Computed values

## hexagonal MoN(10-10)/tetragonal AgIn5Se8(001) contact
r2SCAN+rVV10 with HSE06 band edges results
remark: this method failed a lab check: a barrier's change between two metals on one substrate
n-type Schottky barrier: 0.35 eV
p-type Schottky barrier: 0.83 eV

## cubic AlSb(110) on top of tetragonal Ba2CaWO6(112)
r2SCAN+rVV10 results
work of interfacial separation: 1.17 J m⁻²
shortest nearest-neighbor distance across the interface: 1.75 Å
interface dipole barrier: 1.24 eV

## SiO2(100) [I-42d] on top of tetragonal TiAl(101)
r2SCAN+rVV10 results
remark: this method missed its lab check
ion-clamped dielectric constant of the film perpendicular to its plane: 2.19

## monoclinic NbAs2(001) on top of orthorhombic K2S3(110)
r2SCAN+rVV10 results
shortest nearest-neighbor distance across the interface: 2.36 Å
interface dipole barrier: 0.72 eV

## cubic AlP(110) covered by tetragonal CuAlSe2(110)
r2SCAN+rVV10 results
valence band step from the substrate to the film: 0.69 eV

## rock salt-structured CaO(110) with a Re(0001) overlayer
r2SCAN+rVV10 results
interlayer distance at the interface: 2.34 Å

## cubic InP(110) covered by tetragonal CdSnP2(110)
DFT-HSE06 results
remark: not checked against measurements
valence band step from the substrate to the film: 0.03 eV
conduction band step from the substrate to the film: -0.15 eV

## B2 TbMg(110) on top of cubic LaAlO3(110)
r2SCAN+rVV10 results
remark: this method failed a lab check: work of separation
work of interfacial separation: 2.60 J m⁻²